{"formula": "MgCoZn", "sg": "Imma", "xc": "r²SCAN", "magnetization M [μ_B/atom]": 0.00}